First-principles data

According to RPBE ΔSCF on r2SCAN+rVV10 geometries, a surface Mo atom (bonded to 10 Mo, and to 2 C and O of the adsorbate; 0.2 Å above the adsorbate-free surface's top heavy atom) beside the adsorbed product of the step CCTBA → CO* + C11H10Co2O5* (CCTBA dissociates at its Co-C bond) on pristine Mo(110) (adsorption density 0.89 nm⁻²) (remark: its lab check passed, but had no case like this; the product may have lower forms) has a Mo 3d5/2 binding energy (referenced to the Fermi level, calibrated to one measured line) of 227.90 eV and a Mo 3d5/2 binding energy shift relative to the substrate peak of 0.00 eV.